Relaxed structures from a DFT study of the ligand transfer F* + Ga(NMe2)3 → NMe2* + GaF(NMe2)2, which hands NMe2 to a top La atom (originally bonded to 9 F) on LaF3(0001)

They can include metastable forms and reference structures, such as a clean host or a free molecule. Learned potentials proposed many of the starting structures, and made any amorphous part.

A slab (C6F81GaH18La27N3), relaxed in r2SCAN+rVV10 with the first 24 atoms held:
136
Lattice="12.3864 0 0 6.1932 10.727 0 0 0 27.5" pbc="T T F"
F 9.851 0.834 6.003
F 6.738 0.966 6.004
F 1.99 1.778 6.003
F 3.66 4.408 6.004
F 12.938 4.535 6
F 8.18 5.353 6.004
F 9.845 7.982 6
F 6.738 8.114 6.003
F 14.376 8.937 6
F 10.323 3.577 6.57
F 16.513 7.152 6.57
F 10.322 10.725 6.57
F 0 0 7.025
F 6.193 3.575 7.03
F 12.386 7.151 7.018
La 8.314 2.275 7.205
La 4.007 2.389 7.205
La 12.455 2.486 7.204
La 14.505 5.848 7.205
La 10.198 5.968 7.205
La 6.259 6.062 7.205
La 8.312 9.424 7.204
La 16.392 9.543 7.204
La 12.455 9.638 7.205
F 8.255 0 8.024
F 2.069 3.576 8.018
F 8.258 7.147 8.019
F 2.281 0.909 8.438
F 5.829 1.137 8.417
F 10.463 1.526 8.418
F 8.489 4.485 8.408
F 12.03 4.719 8.407
F 4.263 5.104 8.41
F 14.664 8.064 8.405
F 5.84 8.297 8.396
F 10.461 8.671 8.394
F 8.073 2.175 9.601
F 12.675 2.368 9.62
F 4.027 2.651 9.615
F 14.27 5.743 9.605
F 6.472 5.92 9.591
F 10.232 6.218 9.605
F 8.102 9.285 9.595
F 12.643 9.48 9.612
F 16.415 9.791 9.601
F 16.516 7.158 10.336
F 4.116 0.018 10.352
F 10.33 3.566 10.358
La 6.163 1.167 10.849
La 4.104 4.803 10.836
La 8.306 4.776 10.828
La 6.186 8.3 10.803
La 10.299 8.387 10.807
La 14.498 8.362 10.826
La 2.11 1.242 10.898
La 10.312 1.221 10.858
La 12.37 4.718 10.85
F 6.215 10.722 10.95
F 6.197 3.583 10.986
F 12.388 7.156 11.009
F 8.249 0.005 11.26
F 14.458 3.603 11.31
F 8.267 7.152 11.26
F 8.491 2.588 12.046
F 5.922 6.048 12.023
F 14.694 6.172 12.046
F 16.599 9.275 12.05
F 8.493 9.753 12.042
F 4.187 2.106 12.086
F 12.149 2.442 12.094
F 10.361 5.65 12.055
F 12.071 9.66 12.067
F 10.225 8.051 13.233
F 6.54 8.352 13.213
F 10.193 0.897 13.268
F 6.48 1.3 13.285
F 4.106 4.49 13.266
F 8.034 4.938 13.264
F 12.648 4.939 13.253
F 14.232 8.569 13.251
F 1.892 1.393 13.393
F 16.516 7.193 13.629
F 10.368 3.561 13.702
F 4.107 0.039 13.759
La 8.367 2.448 14.444
La 14.557 6.037 14.43
La 6.109 6.06 14.414
La 8.375 9.481 14.4
La 10.344 5.833 14.454
La 16.467 9.436 14.457
La 12.285 9.632 14.458
La 4.127 2.35 14.582
La 12.3 2.423 14.605
F 6.203 10.683 14.672
F 12.401 7.188 14.811
F 6.208 3.599 14.88
F 14.434 3.608 14.903
F 8.234 -0.001 14.985
F 8.272 7.114 14.966
F 4.188 5.462 15.615
F 5.695 8.111 15.634
F 5.654 0.88 15.727
F 10.258 1.771 15.688
F 8.832 4.438 15.688
F 11.905 4.556 15.7
F 14.969 8.021 15.683
F 10.348 8.881 15.655
F 2.603 0.665 15.86
H 6.44 10.332 17.109
H 14.431 4.38 17.183
H 11.092 0.479 17.267
N 12.802 1.72 17.321
N 3.537 2.882 17.3
C 12.132 0.435 17.607
Ga 2.292 1.452 17.614
H 3.637 4.96 17.699
H 10.6 10.183 17.716
H 5.263 1.751 17.78
H 11.076 2.819 17.84
C 2.928 4.136 17.777
H 5.472 3.508 17.856
H 12.575 3.73 17.971
C 4.78 2.683 18.065
C 12.129 2.752 18.131
H 12.116 0.209 18.68
C 10.189 10.141 18.725
N 2.723 0.099 18.787
H 2.613 4.066 18.83
H 10.066 9.078 18.98
H 12.162 2.519 19.205
H 4.605 2.667 19.15
H 10.935 10.557 19.424
C 2.157 0.065 20.117
H 1.235 0.649 20.169
H 8.106 9.763 20.419
H 2.843 0.469 20.88

A slab (C6F81GaH18La27N3), relaxed in r2SCAN+rVV10 with the first 24 atoms held:
136
Lattice="12.3864 0 0 6.1932 10.727 0 0 0 27.5" pbc="T T F"
F 9.851 0.834 6.003
F 6.738 0.966 6.004
F 1.99 1.778 6.003
F 3.66 4.408 6.004
F 12.938 4.535 6
F 8.18 5.353 6.004
F 9.845 7.982 6
F 6.738 8.114 6.003
F 14.376 8.937 6
F 10.323 3.577 6.57
F 16.513 7.152 6.57
F 10.322 10.725 6.57
F 0 0 7.025
F 6.193 3.575 7.03
F 12.386 7.151 7.018
La 8.314 2.275 7.205
La 4.007 2.389 7.205
La 12.455 2.486 7.204
La 14.505 5.848 7.205
La 10.198 5.968 7.205
La 6.259 6.062 7.205
La 8.312 9.424 7.204
La 16.392 9.543 7.204
La 12.455 9.638 7.205
F 8.255 -0.001 8.02
F 2.068 3.577 8.013
F 8.258 7.147 8.015
F 2.276 0.906 8.44
F 5.827 1.143 8.418
F 10.47 1.523 8.42
F 8.484 4.482 8.411
F 12.03 4.725 8.41
F 4.268 5.102 8.412
F 14.66 8.059 8.407
F 5.837 8.302 8.398
F 10.466 8.669 8.395
F 8.086 2.162 9.6
F 12.681 2.385 9.621
F 4.007 2.649 9.617
F 14.282 5.729 9.606
F 6.476 5.936 9.592
F 10.216 6.215 9.603
F 8.112 9.273 9.596
F 12.648 9.495 9.613
F 16.398 9.787 9.602
F 16.516 7.157 10.348
F 4.116 0.018 10.364
F 10.33 3.565 10.369
La 4.1 4.8 10.835
La 8.306 4.78 10.829
La 6.189 8.298 10.806
La 10.296 8.384 10.808
La 14.498 8.365 10.826
La 2.109 1.244 10.899
La 6.168 1.165 10.851
La 10.308 1.218 10.857
F 6.196 3.583 10.947
La 12.372 4.716 10.851
F 6.215 10.723 10.909
F 12.389 7.155 10.976
F 8.25 0.004 11.268
F 14.457 3.602 11.325
F 8.267 7.152 11.269
F 8.469 2.597 12.046
F 5.923 6.027 12.027
F 14.676 6.182 12.048
F 8.476 9.762 12.045
F 4.206 2.115 12.089
F 12.148 2.418 12.095
F 10.376 5.66 12.053
F 16.616 9.282 12.053
F 12.072 9.64 12.068
F 10.197 8.051 13.236
F 6.553 8.333 13.214
F 10.159 0.896 13.267
F 6.496 1.268 13.285
F 4.074 4.494 13.268
F 12.658 4.907 13.258
F 8.052 4.961 13.268
F 14.248 8.592 13.255
F 1.906 1.417 13.4
F 16.518 7.193 13.63
F 10.363 3.559 13.697
F 4.106 0.039 13.756
La 8.368 2.439 14.444
La 14.559 6.031 14.429
La 6.112 6.064 14.417
La 8.378 9.477 14.403
La 10.332 5.832 14.455
La 16.461 9.44 14.459
La 12.288 9.64 14.459
La 4.116 2.355 14.584
La 12.303 2.433 14.604
F 6.201 10.688 14.641
F 6.207 3.6 14.844
F 12.398 7.187 14.775
F 14.43 3.613 14.931
F 8.273 7.115 14.994
F 14.426 10.725 15.019
F 4.195 5.454 15.619
F 5.694 8.12 15.634
F 5.65 0.894 15.725
F 10.268 1.767 15.684
F 8.824 4.428 15.691
F 11.893 4.563 15.705
F 14.964 8.011 15.684
F 10.357 8.882 15.657
F 2.605 0.66 15.864
H 6.453 10.328 17.088
H 14.426 4.375 17.192
H 11.103 0.468 17.256
N 12.808 1.714 17.318
N 3.539 2.885 17.305
C 12.144 0.424 17.595
Ga 2.298 1.452 17.617
H 3.63 4.964 17.702
H 10.619 10.202 17.728
H 5.276 1.767 17.774
H 11.074 2.798 17.841
C 2.925 4.135 17.784
H 5.467 3.526 17.865
H 12.566 3.72 17.971
C 4.783 2.692 18.067
C 12.128 2.739 18.131
H 12.13 0.189 18.666
C 10.209 10.163 18.737
N 2.736 0.105 18.796
H 2.614 4.065 18.838
H 10.101 9.101 19.002
H 12.165 2.505 19.205
H 4.61 2.664 19.153
H 10.951 10.595 19.431
C 2.171 0.076 20.127
H 1.236 0.638 20.172
H 8.147 9.772 20.442
H 2.849 0.506 20.884

A slab (C6F81GaH18La27N3), relaxed in r2SCAN+rVV10 with the first 24 atoms held:
136
Lattice="12.3864 0 0 6.1932 10.727 0 0 0 27.5" pbc="T T F"
F 9.851 0.834 6.003
F 6.738 0.966 6.004
F 1.99 1.778 6.003
F 3.66 4.408 6.004
F 12.938 4.535 6
F 8.18 5.353 6.004
F 9.845 7.982 6
F 6.738 8.114 6.003
F 14.376 8.937 6
F 10.323 3.577 6.57
F 16.513 7.152 6.57
F 10.322 10.725 6.57
F 0 0 7.025
F 6.193 3.575 7.03
F 12.386 7.151 7.018
La 8.314 2.275 7.205
La 4.007 2.389 7.205
La 12.455 2.486 7.204
La 14.505 5.848 7.205
La 10.198 5.968 7.205
La 6.259 6.062 7.205
La 8.312 9.424 7.204
La 16.392 9.543 7.204
La 12.455 9.638 7.205
F 8.258 -0.001 8.023
F 2.064 3.575 8.024
F 8.255 7.151 8.027
F 2.286 0.911 8.399
F 5.838 1.135 8.43
F 10.454 1.528 8.407
F 8.482 4.486 8.413
F 12.031 4.712 8.406
F 4.26 5.104 8.403
F 14.673 8.063 8.409
F 5.839 8.289 8.408
F 10.455 8.678 8.412
F 8.08 2.163 9.607
F 12.653 2.33 9.603
F 4.022 2.647 9.601
F 14.27 5.748 9.599
F 6.459 5.904 9.604
F 10.24 6.223 9.604
F 8.076 9.339 9.61
F 12.661 9.477 9.613
F 16.427 9.799 9.603
F 4.141 0.002 10.341
F 4.132 7.155 10.345
F 10.314 3.575 10.351
La 2.112 1.195 10.82
La 10.3 1.226 10.836
La 12.369 4.723 10.832
La 4.105 4.804 10.819
La 8.294 4.776 10.837
La 6.182 8.302 10.835
La 14.491 8.351 10.841
La 6.191 1.135 10.877
La 10.318 8.386 10.855
F 6.188 3.567 11.001
F 12.393 7.145 11.016
F 6.198 10.725 11.014
F 2.068 3.576 11.259
F 8.263 7.157 11.259
F 14.461 10.722 11.282
F 14.687 6.146 12.04
F 4.182 2.07 12.052
F 12.107 2.494 12.054
F 8.461 2.555 12.054
F 10.362 5.664 12.053
F 5.929 6.056 12.055
F 16.564 9.244 12.052
F 8.524 9.738 12.067
F 12.113 9.651 12.081
F 1.841 1.399 13.229
F 4.07 4.471 13.241
F 10.286 0.902 13.257
F 8.021 4.934 13.264
F 12.662 4.879 13.251
F 10.279 8.034 13.275
F 6.476 8.459 13.252
F 14.219 8.518 13.268
F 6.434 1.321 13.366
F 4.145 7.148 13.643
F 10.326 3.578 13.651
F 10.362 10.721 13.76
La 4.082 2.292 14.431
La 14.57 5.998 14.431
La 16.508 9.418 14.446
La 12.291 2.447 14.463
La 8.374 2.467 14.459
La 10.312 5.84 14.454
La 6.1 6.032 14.465
La 8.368 9.588 14.467
La 12.34 9.546 14.6
F 18.572 10.725 14.834
F 8.265 0.03 14.937
F 6.175 3.578 14.859
F 14.443 3.588 14.93
F 8.248 7.148 14.937
F 12.391 7.116 14.856
F 2.515 0.934 15.624
F 14.985 7.994 15.636
F 10.341 1.807 15.677
F 8.784 4.481 15.678
F 11.849 4.464 15.671
F 4.144 5.366 15.66
F 5.652 8.058 15.671
F 10.283 8.925 15.693
F 5.517 0.922 15.868
H 7.656 1.819 16.974
N 12.693 9.482 17.328
H 14.503 10.595 17.416
H 11.259 7.935 17.457
H 8.221 9.854 17.54
H 7.249 3.416 17.647
H 12.943 7.405 17.599
H 14.678 8.856 17.679
Ga 5.399 0.267 17.816
C 7.408 2.355 17.898
C 12.231 8.194 17.87
C 14.043 9.722 17.878
H 2.122 1.515 17.98
H 9.521 8.815 18.159
C 8.982 9.741 18.341
N 3.671 0.145 18.41
N 6.264 1.741 18.511
H 8.312 2.301 18.526
H 3.6 2.234 18.639
C 2.943 1.365 18.697
H 12.155 8.201 18.966
H 14.022 9.891 18.964
H 8.412 9.627 19.275
H 2.501 1.342 19.704
C 6.039 2.22 19.855
H 5.803 3.296 19.873
H 5.204 1.691 20.316
H 6.922 2.075 20.498

A slab (C2F80H6La27N), relaxed in r2SCAN+rVV10 with the first 24 atoms held:
116
Lattice="12.3864 0 0 6.1932 10.727 0 0 0 27.5" pbc="T T F"
F 9.851 0.834 6.003
F 6.738 0.966 6.004
F 1.99 1.778 6.003
F 3.66 4.408 6.004
F 12.938 4.535 6
F 8.18 5.353 6.004
F 9.845 7.982 6
F 6.738 8.114 6.003
F 14.376 8.937 6
F 10.323 3.577 6.57
F 16.513 7.152 6.57
F 10.322 10.725 6.57
F 0 0 7.025
F 6.193 3.575 7.03
F 12.386 7.151 7.018
La 8.314 2.275 7.205
La 4.007 2.389 7.205
La 12.455 2.486 7.204
La 14.505 5.848 7.205
La 10.198 5.968 7.205
La 6.259 6.062 7.205
La 8.312 9.424 7.204
La 16.392 9.543 7.204
La 12.455 9.638 7.205
F 14.446 3.57 8.005
F 8.256 7.157 8.007
F 14.458 10.724 8.011
F 2.278 0.898 8.422
F 5.833 1.168 8.41
F 10.476 1.516 8.412
F 8.455 4.478 8.401
F 12.027 4.73 8.399
F 4.288 5.077 8.427
F 14.654 8.056 8.408
F 5.83 8.309 8.417
F 10.467 8.681 8.42
F 8.132 2.13 9.598
F 12.667 2.366 9.616
F 3.961 2.618 9.623
F 14.319 5.683 9.586
F 6.48 5.991 9.615
F 10.159 6.205 9.586
F 8.095 9.313 9.619
F 12.671 9.571 9.599
F 16.406 9.78 9.628
F 4.139 0.012 10.425
F 10.319 3.592 10.36
F 16.501 7.132 10.373
La 6.195 1.167 10.836
La 10.29 1.241 10.834
F 6.206 3.591 10.768
La 12.382 4.729 10.802
La 8.296 4.81 10.816
F 12.39 7.153 10.76
La 10.281 8.366 10.845
La 14.484 8.379 10.814
La 2.113 1.214 10.865
La 4.095 4.772 10.868
La 6.169 8.293 10.856
F 12.376 0.001 10.975
F 14.48 10.724 11.245
F 14.435 3.577 11.312
F 8.244 7.183 11.26
F 10.467 5.765 12.021
F 14.578 6.203 12.015
F 4.298 2.214 12.106
F 12.08 2.459 12.069
F 8.429 2.638 12.055
F 5.864 5.993 12.1
F 16.589 9.157 12.109
F 12.115 9.486 12.06
F 8.463 9.78 12.086
F 6.728 0.976 13.164
F 12.633 4.828 13.236
F 8.163 5.287 13.172
F 10.2 0.861 13.277
F 1.851 1.449 13.293
F 3.802 4.549 13.335
F 10.132 8.098 13.299
F 6.487 8.396 13.336
F 14.273 8.529 13.282
F 4.201 0.105 13.719
F 10.266 3.57 13.662
F 4.133 7.013 13.866
F 6.288 3.539 14.057
La 10.223 5.855 14.425
La 14.404 6.044 14.367
La 8.352 2.289 14.456
La 12.259 2.476 14.466
La 6.222 5.96 14.536
La 16.538 9.328 14.502
La 8.431 9.646 14.481
La 12.344 9.677 14.462
La 4.099 2.447 14.586
F 12.31 7.191 14.69
F 6.191 10.719 14.83
F 14.341 3.652 15.037
F 8.292 7.228 15.132
F 14.543 10.631 15.097
F 8.55 4.448 15.537
F 5.963 1.198 15.571
F 2.596 0.918 15.728
F 10.362 1.835 15.711
F 11.775 4.547 15.658
F 14.88 7.949 15.698
F 10.434 9.102 15.72
F 5.588 7.962 15.794
N 4.725 4.503 16.154
H 6.51 3.451 16.583
H 15.116 5.037 16.662
H 3.915 6.351 16.945
C 5.894 4.255 16.986
C 3.764 5.261 16.959
H 6.572 5.133 17.118
H 5.624 3.965 18.01
H 3.788 4.962 18.016
